Simulation summary

With r²SCAN, we obtain for cubic calcium ruthenium oxide (Ca₂Ru₂O₇) (space group #227) a mean CLTE (100 K) of 3.0 10⁻⁶/K, a mean CLTE (200 K) of 5.7 10⁻⁶/K, a mean CLTE (300 K) of 7.2 10⁻⁶/K, a mean CLTE (400 K) of 8.0 10⁻⁶/K, a mean CLTE (500 K) of 8.5 10⁻⁶/K and a mean CLTE (700 K) of 8.9 10⁻⁶/K. With r²SCAN, we obtain for alpha-iron disilicide a mean CLTE (100 K) of 5.1 10⁻⁶/K, a mean CLTE (200 K) of 10.8 10⁻⁶/K, a mean CLTE (300 K) of 12.8 10⁻⁶/K, a mean CLTE (400 K) of 13.7 10⁻⁶/K, a mean CLTE (500 K) of 14.2 10⁻⁶/K and a mean CLTE (700 K) of 14.6 10⁻⁶/K. As measured, FeSi2 (Cmce) has a linear thermal expansion coefficient of 6.7 10⁻⁶/K (298 K).